Calculated properties

Compound, System, Method, Remark, Result
oxygen vacancy near the a-SiO2/a-InGaZnO4 interface (model 2), "2.1 Å into the amorphous InGaZnO4 from interface 2, total charge 0, reaction: the O vacancy + H2 → 2 H on its cations", r2SCAN + transition-state theory with a kT/h prefactor, one path at one site in one model; the H2 is bound to the site; not checked against measurements, "log10 of the backward rate constant in s⁻¹, including ZPE correction, at 125 °C -0.2; log10 of the backward rate constant in s⁻¹, including ZPE correction, at 400 °C 5.4"
OH-terminated amorphous SiO2 (4.1 OH nm⁻²), "MoCl5 adsorbed on a full inhibitor layer of benzotriazole (bound by benzotriazole + OH* → C6H4N3* + H2O; 2.1 per nm²), 1.45 nm² cell", transition-state theory on r2SCAN+rVV10, not checked against measurements; one patch of a glass that a learned potential made; the slab has a lower form; with estimated vibrations, "k_B T² d ln k_des/dT for molecular desorption at 400 °C 0.98 eV; log10(ν_des / s⁻¹) for desorption of the intact molecule at 400 °C 17.8; lg(k_des/s⁻¹), molecular desorption, T = 250 °C 8.3; lg(k_des/s⁻¹), molecular desorption, T = 400 °C 10.5; lg(k_des/s⁻¹), molecular desorption, T = 550 °C 11.8"
H-passivated Si(001)-(2×1) with one Sn atom immediately below the reaction site, "reaction H* + H* → H2(g) (recombinative desorption) at the two atoms of one dimer (Si-H and Si-H), 2.36 nm² cell", r2SCAN+rVV10, this method missed its lab check on barriers, activation energy barrier (E_a) 2.61 eV; reverse activation barrier measured from the adsorbed final state 0.51 eV
gas-phase oxidative addition of H2O to RhCl(PF3) to form RhH(OH)Cl(PF3), -, PW6B95-D3(BJ)//ωB97X-D3(BJ), the same calculation in ωB97M-V missed its lab check on activation energies, activation enthalpy at 298 K relative to the separated reactants on the singlet surface 26.9 kJ/mol
antipolar o-ZrO2 (Pbca) with 6.25% Nd cation substitution compensated by 1.56% vacancies on the O sublattice, "stress-free, one quasi-random Zr30Nd2O63 cell", LDA, not checked against measurements, shortest axis of the pseudocubic unit cell 5.012 Å; intermediate pseudo-cubic cell parameter 5.068 Å; length of the longest pseudocubic cell edge 5.231 Å
gas-phase electron-impact dissociative ionization IrO2Cl + e⁻ → Cl⁺ + IrO2 + 2e⁻, -, PBE0-D3(BJ)//ωB97X-D3(BJ), not checked against measurements, 0 K thermochemical limit for the reaction 16.46 eV
chlorine substituting for oxygen in amorphous indium gallium oxide with In:Ga = 2:1, "at an O site originally bonded to Ga at 1.86 Å, Ga at 1.94 Å, In at 2.26 Å", HSE06, a learned potential made the glass; not checked against measurements; one site in one model, "energy change on filling the oxygen vacancy from ½Cl2 (charge 0 before and +1 after, Fermi level at the conduction band edge, negative if favourable) -2.61 eV; energy change on filling the oxygen vacancy from ½Cl2 (charge +2 before and +1 after, Fermi level at the conduction band edge, negative if favourable) -0.99 eV"
InGaZnO4 in a low-density amorphous state at 4.75 g/cm³, "O atom (bonded to 1 In, 1 Ga and 1 Zn; 3.21 Å from the defect) at an O vacancy holding one H (charge -1; as H on metal; the missing O was bonded to 1 In and 2 Ga; nearest metals Ga at 1.6 Å, Ga at 1.8 Å, In at 2.3 Å, Zn at 3.2 Å and Zn at 3.2 Å)", r2SCAN, "not checked against measurements; a learned potential made the glass; metals trap two of the electrons, and in HSE06 such forms are almost never as stable as charge +1; without the cell's charged background, about 0.2 eV higher per unit of positive charge; with the core hole its sign may differ", "initial-state contribution to the O 1s binding energy shift from the average over O atoms in the defect-free film -0.08 eV; O 1s binding energy shift without final-state effects, relative to the same atom in the absence of the defect -0.06 eV"